Simulation summary

crystal	functional	Mo-O bond length in the transition state (breaking bond) [Å]	imaginary frequency of the transition state (magnitude, rigid slab) [cm⁻¹]	Q$_{ads}$^TS (Bader, net) [e]	zero-point vibrational energy correction to the forward reaction barrier [eV]
the reaction MoO(Cp)* → Mo(Cp)* + O* on Mo(321)	rev-vdW-DF2	2.51	137	-1.96	-0.06